{"formula": "BaPtCm2O5", "sg": "P4/mbm", "xc": "r2SCAN", "volume [Å³ per atom]": 14.9}
{"formula": "In4 Pd15 Zr1", "sg": "P4/mmm, tetragonal", "xc": "r2SCAN", "unscreened plasma energy of free electrons [eV]": 3.67, "least unscreened plasma energy over polarisations [eV]": 2.47, "plasmonic quality −ε1/ε2 at 633 nm": 0.24, "sunlight absorbed by an opaque piece [%]": 39, "daylight through a 10 nm film [%]": 18, "width of hyperbolic range [eV]": 0.00}
{"formula": "Ac2 H4 Te1", "sg": "R-3m, rhombohedral", "xc": "HSE06", "theoretical band gap [eV]": 3.10}
{"formula": "Ti3 Zn1", "sg": "Pm-3n, cubic", "xc": "r2SCAN", "interband ε2 (0.5 eV)": 90, "interband ε2 (0.75 eV)": 77, "interband ε2 (1 eV)": 58, "interband ε2 (1.25 eV)": 49, "interband ε2 (1.5 eV)": 37, "interband ε2 (2 eV)": 24}
{"formula": "Cr2 O4 Si1", "sg": "Fddd, orthorhombic", "xc": "r2SCAN+U", "field gradient Vzz (Cr) [×10²¹ V/m²]": -2.52, "field gradient's asymmetry (Cr)": 0.98, "quadrupole coupling size (Cr) [MHz]": 9.15, "highest NQR line (Cr) [MHz]": 5.26, "field gradient Vzz (Si) [×10²¹ V/m²]": 1.81, "field gradient's asymmetry (Si)": 0.37}
{"formula": "Co3 N1", "sg": "P6322, hexagonal", "xc": "HSE06", "theoretical band gap [eV]": 0.00}
{"formula": "Al2 Hg1 Li8", "sg": "R-3m, rhombohedral", "xc": "r2SCAN", "daylight through a 10 nm film [%]": 67, "width of hyperbolic range [eV]": 0.00, "mean interband ε2 from 800 to 2500 nm": 29}
{"formula": "Ge1 Se1 Te1", "sg": "Pmm2, orthorhombic", "xc": "r2SCAN+rVV10", "band centre from the Fermi level (filled shells, Te 5p) [eV]": -3.15, "electrons per atom (filled shells, Se 4p)": 4.4, "band centre from the Fermi level (filled shells, Se 4p) [eV]": -3.48}